r²SCAN gives Cd$_2$H$_2$O$_6$S (C2/c) a rms displacement along one axis at 0 K (Cd) of 0.041 Å, a rms displacement along one axis at 0 K (H) of 0.136 Å, a rms displacement along one axis at 0 K (S) of 0.045 Å and a rms displacement along one axis at 0 K (O) of 0.065 Å.